First-principles data

cubic indium oxide, complex of a Mg atom occupying an In lattice site and a Mg atom occupying an In lattice site, charge -1, spin 1/2, on the In site with 6 O at a mean 2.18 Å and the In site with 6 O at a mean 2.19 Å, about C1 symmetry, nucleus: O with 1 Mg at 2.10 Å and 3 In at 2.17 to 2.24 Å, 2.62 Å from the atom with the most spin; DD-PBE0 on HSE06 geometries (remark: this charge is never the stable one); ¹⁷O Fermi contact term: -18.5 MHz; anisotropic part b of the ¹⁷O hyperfine interaction (A∥ = a_iso + 2b): -15.8 MHz; ¹⁷O quadrupole coupling constant: 1.31 MHz; N↑ − N↓ in the atom's Voronoi cell: 0.091 electrons
alpha-alumina [R-3c], Rh atom occupying an Al lattice site, charge -3, spin 1/2, about C1 symmetry, nucleus: O with 3 Al at 1.79 to 1.86 Å and 1 Rh at 2.12 Å, 2.12 Å from the atom with the most spin; PBEsol on HSE06 geometries (remark: this charge is never the stable one); ¹⁷O Fermi contact term: -39.5 MHz; anisotropic part b of the ¹⁷O hyperfine interaction (A∥ = a_iso + 2b): -11.7 MHz; ¹⁷O quadrupole coupling constant: -1.00 MHz; N↑ − N↓ in the atom's Voronoi cell: 0.068 electrons
β-gallium oxide, complex of an Al atom occupying a Ga lattice site and a Ca atom occupying a Ga lattice site, charge 0, spin 1/2, on the Ga site with 6 O at a mean 2.00 Å and the Ga site with 6 O at a mean 2.00 Å, about C1 symmetry, nucleus: O with 1 Ga at 1.92 Å, 1 Al at 1.96 Å and 1 Ca at 2.32 Å, with the most spin; DD-PBE0 on HSE06 geometries; ¹⁷O Fermi contact term: -52.8 MHz; anisotropic part b of the ¹⁷O hyperfine interaction (A∥ = a_iso + 2b): -127 MHz; ¹⁷O quadrupole coupling constant: -14.2 MHz; N↑ − N↓ in the atom's Voronoi cell: 0.848 electrons
tetragonal HfSiO4 (hafnium silicate) [I41/amd], complex of a B atom occupying a Si lattice site and a N atom occupying an O lattice site, charge -1, spin 1/2, about Cs symmetry, nucleus: O with 1 Si at 1.62 Å and 2 Hf at 2.11 to 2.25 Å, 2.88 Å from the atom with the most spin, mean of 2 alike; DD-PBE0 on HSE06 geometries; ¹⁷O Fermi contact term: -6.28 MHz; anisotropic part b of the ¹⁷O hyperfine interaction (A∥ = a_iso + 2b): -2.69 MHz; N↑ − N↓ in the atom's Voronoi cell: 0.016 electrons
rutile GeO2 [P42/mnm], Sc on Ge's site, charge 0, spin 1/2, about Cs symmetry, nucleus: O with 3 Ge at 1.87 to 1.92 Å, 2.55 Å from the atom with the most spin, mean of 2 alike; DD-PBE0 on HSE06 geometries; ¹⁷O Fermi contact term: -3.37 MHz; anisotropic part b of the ¹⁷O hyperfine interaction (A∥ = a_iso + 2b): -6.39 MHz; ¹⁷O quadrupole coupling constant: 7.42 MHz; N↑ − N↓ in the atom's Voronoi cell: 0.032 electrons
monoclinic zirconia [P21/c], complex of a Ga atom occupying a Zr lattice site and a Nb atom occupying a Zr lattice site, charge -1, spin 1/2, about C1 symmetry, nucleus: O with 3 Zr at 2.15 to 2.27 Å and 1 Nb at 2.25 Å, 2.25 Å from the atom with the most spin; DD-PBE0 on HSE06 geometries; ¹⁷O Fermi contact term: 0.84 MHz; anisotropic part b of the ¹⁷O hyperfine interaction (A∥ = a_iso + 2b): -2.49 MHz; ¹⁷O quadrupole coupling constant: 0.75 MHz; N↑ − N↓ in the atom's Voronoi cell: 0.021 electrons
zircon-type ZrSiO4, complex of a F atom occupying an O lattice site and an Y atom occupying a Zr lattice site, charge +1, spin 1/2, about C1 symmetry, nucleus: O with 1 Si at 1.60 Å, 1 Zr at 2.21 Å and 1 Y at 2.33 Å, 2.53 Å from the atom with the most spin; r2SCAN on HSE06 geometries (remark: in a test radical the isotropic part was over 25% off the all-electron value); ¹⁷O Fermi contact term: -6.57 MHz; anisotropic part b of the ¹⁷O hyperfine interaction (A∥ = a_iso + 2b): -11.1 MHz
monoclinic HfO2 [P21/c], Lu on Hf's site next to Sn on Hf's site, charge 0, spin 1/2, about C1 symmetry, nucleus: O with 1 Sn at 2.01 Å, 1 Hf at 2.10 Å, 1 O at 2.24 Å and 1 Lu at 2.39 Å, 2.24 Å from the atom with the most spin; PBEsol on HSE06 geometries; ¹⁷O Fermi contact term: -25.5 MHz; anisotropic part b of the ¹⁷O hyperfine interaction (A∥ = a_iso + 2b): -51.9 MHz; ¹⁷O quadrupole coupling constant: 6.11 MHz; N↑ − N↓ in the atom's Voronoi cell: 0.337 electrons
α-quartz SiO2 [P3221], Ga on Si's site next to S on O's site, charge +2, spin 1/2, about C1 symmetry, nucleus: O with 1 Si at 1.62 Å and 1 Ga at 1.75 Å, 2.78 Å from the atom with the most spin; DD-PBE0 on HSE06 geometries; ¹⁷O Fermi contact term: -20.1 MHz; anisotropic part b of the ¹⁷O hyperfine interaction (A∥ = a_iso + 2b): -5.54 MHz; ¹⁷O quadrupole coupling constant: -6.03 MHz; N↑ − N↓ in the atom's Voronoi cell: 0.036 electrons
sinoite (disilicon dinitride oxide), complex of an Al atom occupying a Si lattice site and a B atom occupying a Si lattice site, charge 0, spin 1, about C1 symmetry, nucleus: O with 1 B at 1.44 Å and 1 Si at 1.63 Å, 2.42 Å from the atom with the most spin; DD-PBE0 on HSE06 geometries; ¹⁷O Fermi contact term: -17.5 MHz; anisotropic part b of the ¹⁷O hyperfine interaction (A∥ = a_iso + 2b): 3.03 MHz; ¹⁷O quadrupole coupling constant: -6.90 MHz; N↑ − N↓ in the atom's Voronoi cell: 0.066 electrons
cubic Y2O3 [Ia-3], N on O's site next to N on O's site, charge +2, spin 1, about C2 symmetry, nucleus: O with 4 Y at 2.22 to 2.35 Å, 3.03 Å from the atom with the most spin, mean of 2 alike; DD-PBE0 on HSE06 geometries; ¹⁷O Fermi contact term: 0.71 MHz; anisotropic part b of the ¹⁷O hyperfine interaction (A∥ = a_iso + 2b): -0.15 MHz; N↑ − N↓ in the atom's Voronoi cell: -0.002 electrons
MgO [Fm-3m], S on O's site, charge +3, spin 1/2, about C1 symmetry, nucleus: O with 6 Mg at 2.12 to 2.28 Å, 2.51 Å from the atom with the most spin; HSE06 (remark: this charge is never the stable one); ¹⁷O Fermi contact term: -43.8 MHz; anisotropic part b of the ¹⁷O hyperfine interaction (A∥ = a_iso + 2b): -58.4 MHz; ¹⁷O quadrupole coupling constant: -6.91 MHz; asymmetry parameter of the electric-field-gradient (EFG) tensor: 0.30; N↑ − N↓ in the atom's Voronoi cell: 0.364 electrons; s-orbital spin population in the atom's PAW sphere: 0.008 electrons
rutile titanium dioxide [P42/mnm], Os atom occupying a Ti lattice site, charge +3, spin 1/2, about D2h symmetry, nucleus: O with 3 Ti at 1.91 to 1.97 Å, 5.45 Å from the atom with the most spin, mean of 4 alike; PBEsol on HSE06 geometries; ¹⁷O Fermi contact term: -2.76 MHz; anisotropic part b of the ¹⁷O hyperfine interaction (A∥ = a_iso + 2b): -0.13 MHz; ¹⁷O quadrupole coupling constant: 0.98 MHz; N↑ − N↓ in the atom's Voronoi cell: 0.001 electrons
HfZrO4 [Pc], Al on Hf's site next to N on O's site, polar orthorhombic phase, Hf and Zr in alternate (001) planes, charge +3, spin 1/2, on the O site with 2 Hf and 1 Zr at a mean 2.11 Å, about C1 symmetry, nucleus: O with 1 N at 1.34 Å and 2 Zr at 2.22 to 2.32 Å, 1.34 Å from the atom with the most spin; DD-PBE0 on HSE06 geometries; ¹⁷O Fermi contact term: -11.4 MHz; anisotropic part b of the ¹⁷O hyperfine interaction (A∥ = a_iso + 2b): -22.7 MHz; ¹⁷O quadrupole coupling constant: -12.9 MHz; N↑ − N↓ in the atom's Voronoi cell: 0.123 electrons
monoclinic InGaZnO4 (IGZO) [P2/m], Au atom occupying a Ga lattice site, Ga and Zn ordered in rows, charge -1, spin 1/2, about Cs symmetry, nucleus: O with 2 Zn at 1.90 Å, 1 Ga at 1.94 Å and 1 Au at 2.35 Å, 2.35 Å from the atom with the most spin; DD-PBE0 on HSE06 geometries; ¹⁷O Fermi contact term: -28.9 MHz; anisotropic part b of the ¹⁷O hyperfine interaction (A∥ = a_iso + 2b): -10.3 MHz; ¹⁷O quadrupole coupling constant: 0.79 MHz; N↑ − N↓ in the atom's Voronoi cell: 0.057 electrons
tetragonal strontium titanate, Ni atom occupying a Ti lattice site, charge -1, spin 1/2, about C1 symmetry, nucleus: O with 1 Ti at 1.84 Å, 1 Ni at 2.05 Å and 4 Sr at 2.66 to 2.76 Å, 2.05 Å from the atom with the most spin, mean of 2 alike; r2SCAN on HSE06 geometries (remark: some of the distortion may be the host's own; in a test radical the isotropic part was over 25% off the all-electron value); ¹⁷O Fermi contact term: -67.9 MHz; anisotropic part b of the ¹⁷O hyperfine interaction (A∥ = a_iso + 2b): -13.1 MHz
ZnO (zinc oxide), Pd atom occupying a Zn lattice site, charge +2, spin 1, about C3v symmetry, nucleus: O with 1 Pd at 2.01 Å and 3 Zn at 2.05 Å, 2.01 Å from the atom with the most spin; HSE06; ¹⁷O Fermi contact term: -2.33 MHz; anisotropic part b of the ¹⁷O hyperfine interaction (A∥ = a_iso + 2b): 2.45 MHz; ¹⁷O quadrupole coupling constant: -5.83 MHz; asymmetry parameter of the electric-field-gradient (EFG) tensor: 0.00; N↑ − N↓ in the atom's Voronoi cell: 0.001 electrons; spin-up minus spin-down p occupation in the atom's PAW sphere: 0.001 electrons
A-type lanthanum oxide, complex of a N atom occupying an O lattice site and a vacancy on the La sublattice, charge -3, spin 1/2, on the O site with 6 La at a mean 2.73 Å, about C1 symmetry, nucleus: O with 4 La at 2.35 to 2.46 Å, 4.32 Å from the atom with the most spin; PBEsol on HSE06 geometries; ¹⁷O Fermi contact term: -0.77 MHz; anisotropic part b of the ¹⁷O hyperfine interaction (A∥ = a_iso + 2b): -0.99 MHz; ¹⁷O quadrupole coupling constant: -0.60 MHz; N↑ − N↓ in the atom's Voronoi cell: 0.006 electrons